Calculated properties

Task: estimate the r2SCAN+rVV10 result for a (10-1)-oriented surface of TiZnLa2O6 (P2_1/c, #14).
Answer: surface energy 1.44 J/m2